{"formula": "Nb2CuCS2", "sg": "P3m1", "case": "(11-20) surface, 8.3 Å film", "xc": "r²SCAN", "electronic density of states near the Fermi level (within about 0.2 eV) [states/eV per atom]": 0.362}
{"formula": "(101̄0) Eu₂PBr surface", "sg": "R3̄m", "case": "film thickness 6.1 Å", "xc": "GGA-PBEsol", "remark": "doubtful", "electronic density of states near the Fermi level (within about 0.2 eV) [states/eV per atom]": 2.248}
{"formula": "L12 TiIr3", "sg": "Pm-3m", "case": "(311) surface, 6.9 Å film", "xc": "GGA-PBEsol", "electronic density of states near the Fermi level (within about 0.2 eV) [states/eV per atom]": 0.994}
{"formula": "(110) W₅RuPt₄ surface", "sg": "P4/mmm", "case": "film thickness 7.7 Å", "xc": "GGA-PBEsol", "electronic density of states near the Fermi level (within about 0.2 eV) [states/eV per atom]": 0.780}
{"formula": "(101̄0) Sc₃RuGa₂Al₃ surface", "sg": "P6̄2m", "case": "film thickness 17.2 Å", "xc": "HSEsol", "electronic density of states near the Fermi level (within about 0.2 eV) [states/eV per atom]": 0.442}
{"formula": "Ti₂NbCo", "sg": "P4/mmm", "xc": "MVS", "electronic density of states near the Fermi level (within about 0.2 eV) [states/eV per atom]": 1.031, "average electron speed at the Fermi level [10⁵ m/s]": 2.786}
{"formula": "Ti2TaBi", "sg": "P4/mmm", "xc": "r²SCAN", "electronic density of states near the Fermi level (within about 0.2 eV) [states/eV per atom]": 0.763, "average electron speed at the Fermi level [10⁵ m/s]": 3.346}
{"formula": "TiCr₂", "case": "(101̄0)-oriented slab, around 8 angstroms thick, outermost chromium swapped out for molybdenum", "xc": "r²SCAN", "electronic density of states near the Fermi level (within about 0.2 eV) [states/eV per atom]": 0.946}
{"formula": "(001) YFe₄Sn₆ surface", "sg": "I4̄2m", "case": "film thickness 4.7 Å", "xc": "HSE", "electronic density of states near the Fermi level (within about 0.2 eV) [states/eV per atom]": 0.304, "spin polarization near EF [%]": 71.15, "maximum spin magnetic moment on a single atom [μ_B]": 3.148}
{"formula": "ZrTiCu", "sg": "I4mm", "xc": "r²SCAN", "electronic density of states near the Fermi level (within about 0.2 eV) [states/eV per atom]": 0.572, "average electron speed at the Fermi level [10⁵ m/s]": 3.444}
{"formula": "Pt3Al", "sg": "Pm-3m", "case": "(311) surface, 5.8 Å film", "xc": "GGA-PBEsol", "electronic density of states near the Fermi level (within about 0.2 eV) [states/eV per atom]": 0.667}
{"formula": "WMoPt₄", "case": "(110)-oriented slab, thickness ≈ 8 Å", "xc": "r²SCAN", "electronic density of states near the Fermi level (within about 0.2 eV) [states/eV per atom]": 0.826}
{"formula": "Ti₅MnRh₄", "sg": "P4/mmm", "xc": "r²SCAN", "electronic density of states near the Fermi level (within about 0.2 eV) [states/eV per atom]": 0.630}
{"formula": "CuInSn", "sg": "R3̄m", "xc": "MS0", "electronic density of states near the Fermi level (within about 0.2 eV) [states/eV per atom]": 0.364}
{"formula": "HfTaSi", "case": "(001) film, about 7 Å thick (on the ordered crystal's own axes), with Nb for the outermost Hf", "xc": "r²SCAN", "electronic density of states near the Fermi level (within about 0.2 eV) [states/eV per atom]": 0.485}
{"formula": "V₄Mo₄Cr", "sg": "I4/mmm", "xc": "GGA-PBEsol", "electronic density of states near the Fermi level (within about 0.2 eV) [states/eV per atom]": 0.700, "G_VRH [GPa]": 93.26, "aggregate Young's modulus Y (VRH) [GPa]": 248.1, "elastic stiffness c11 [GPa]": 426.9, "elastic stiffness c12 [GPa]": 151.8, "elastic stiffness c13 [GPa]": 151.9}
{"formula": "SrIrCoB₂", "sg": "I4̄m2", "xc": "HSE", "electronic density of states near the Fermi level (within about 0.2 eV) [states/eV per atom]": 0.061}
{"formula": "(100) YRh₂B₂C surface", "sg": "I4/mmm", "case": "film thickness 5.6 Å", "xc": "HSE", "electronic density of states near the Fermi level (within about 0.2 eV) [states/eV per atom]": 0.239}
{"formula": "(001) Nb₆Mo₅Pt surface", "sg": "Immm", "case": "film thickness 6.8 Å", "xc": "HSE", "electronic density of states near the Fermi level (within about 0.2 eV) [states/eV per atom]": 0.736}
{"formula": "(100) La₃Ni₂N₃P₂ surface", "sg": "I4/mmm", "case": "film thickness 3.8 Å", "xc": "r²SCAN", "electronic density of states near the Fermi level (within about 0.2 eV) [states/eV per atom]": 0.494}
{"formula": "(101̄0) GdPdIn surface", "sg": "P6̄2m", "case": "film thickness 13.1 Å", "xc": "r²SCAN", "electronic density of states near the Fermi level (within about 0.2 eV) [states/eV per atom]": 0.633, "spin polarization near EF [%]": 12.57, "maximum spin magnetic moment on a single atom [μ_B]": 7.273}
{"formula": "(100) In₂GaTe₂Se surface", "sg": "I4mm", "case": "film thickness 4.2 Å", "xc": "DFT-LDA", "electronic density of states near the Fermi level (within about 0.2 eV) [states/eV per atom]": 0.461}
{"formula": "TiNiCu₂", "case": "(010)-oriented slab, thickness t ≈ 8 Å (ordered-cell indices), Pt substitution at the outermost Cu sites", "xc": "r²SCAN", "remark": "doubtful: the cells may differ in a second way, such as a distortion that only some of them made, so their differences needn't come from the stated change", "electronic density of states near the Fermi level (within about 0.2 eV) [states/eV per atom]": 0.681}
{"formula": "LaCoO3", "sg": "Pnma", "case": "(001) surface, 8.1 Å film", "xc": "GGA-PBEsol", "electronic density of states near the Fermi level (within about 0.2 eV) [states/eV per atom]": 0.718, "spin polarization near EF [%]": -72.77, "maximum spin magnetic moment on a single atom [μ_B]": 1.605}
{"formula": "(100) YPtAg₂ surface", "sg": "I4/mmm", "case": "film thickness 8.0 Å", "xc": "HSE", "electronic density of states near the Fermi level (within about 0.2 eV) [states/eV per atom]": 0.397}
{"formula": "Ta₄Mo", "case": "(001)-oriented slab, t_film ≈ 8 Å, surface ∥ parent {100}_cubic", "xc": "DFT-LDA", "electronic density of states near the Fermi level (within about 0.2 eV) [states/eV per atom]": 0.910}
{"formula": "Ag₄Sn", "sg": "I4/m", "xc": "vdW-DF3-opt2", "electronic density of states near the Fermi level (within about 0.2 eV) [states/eV per atom]": 0.277}
{"formula": "(001) PtSbTe surface", "sg": "P2₁3", "case": "film thickness 6.5 Å", "xc": "rMS-RPBEl", "remark": "doubtful: the cells may differ in a second way, such as a distortion that only some of them made, so their differences needn't come from the stated change", "electronic density of states near the Fermi level (within about 0.2 eV) [states/eV per atom]": 0.833}
{"formula": "TaIr5", "sg": "Cmmm", "case": "(010) surface, 17.4 Å film", "xc": "WC", "electronic density of states near the Fermi level (within about 0.2 eV) [states/eV per atom]": 0.816}
{"formula": "ScZr3Cu4", "sg": "P4/mmm", "xc": "optB88-vdW", "electronic density of states near the Fermi level (within about 0.2 eV) [states/eV per atom]": 1.137}
{"formula": "(001) MgRh₄Se₈ surface", "sg": "F4̄3m", "case": "film thickness 10.4 Å", "xc": "DFT-LDA", "electronic density of states near the Fermi level (within about 0.2 eV) [states/eV per atom]": 0.606}
{"formula": "FeB₂", "case": "(101̄0)-oriented slab, thickness ≈ 10 Å", "xc": "WC", "electronic density of states near the Fermi level (within about 0.2 eV) [states/eV per atom]": 0.398, "spin polarization near EF [%]": 0.57, "maximum spin magnetic moment on a single atom [μ_B]": 1.049}